With rev-vdW-DF2, we obtain for IrF adsorbed on Si-terminated IrSi(011) (b < a < c) precovered with 10.2 F nm⁻² (simulation cell of 1.57 nm² in the surface plane) (remark: the surface itself rearranges; the layer rearranges into a lower form than its reference; the search may have missed a lower arrangement of the layer; may include a further rebuilding of the surface) a shortest bond from adsorbate Ir to surface Si of 2.30 Å, a shortest bond from adsorbate Ir to surface Ir of 2.52 Å and a Ir-F bond length within the adsorbate of 1.88 Å.